compound & symmetry & theory & remark & E$_{mix}$ (ref. In$_{2}$Ga$_{4}$Te$_{3}$S$_{3}$ and Al$_{2}$Ga$_{4}$Te$_{3}$S$_{3}$, both Cm) [meV atom⁻¹] \\
\hline
AlGa$_{4}$InS$_{3}$Te$_{3}$ & No. 8 & HSE12s & doubtful: it includes the strain energy of another functional's geometry & -12.87 \\